surface reaction Mo(PF3)2_ads → Mo(PF3)_ads + PF3_ads over Mo(110) | harmonic transition-state theory on optB88-vdW//rev-vdW-DF2 (remark: the same calculation in rev-vdW-DF2 missed its lab check on barriers; only an estimate, as no saddle converged) | log10 k_fwd (s⁻¹) at 200 °C 8.3 | log10 k_fwd (s⁻¹) at 300 °C 9.0 | log10 k_fwd (s⁻¹) at 400 °C 9.5 | log10 of the reverse rate coefficient in s⁻¹ per surface site at 300 °C, for unit coverages of the reacting species 12.1
CH3CH2I* dissociation to CH2CH2I* + H* on CH3/Ru(0001) with 5.9 CH3 species/nm², supercell area of 1.02 nm² | harmonic transition-state theory on RPBE//rev-vdW-DF2 (remark: the saddle is mainly another motion than the bond's breaking; further bonds break past the saddle) | log10 k_fwd (s⁻¹) at 200 °C 4.4 | log10 k_fwd (s⁻¹) at 300 °C 5.7 | log10 k_fwd (s⁻¹) at 400 °C 6.7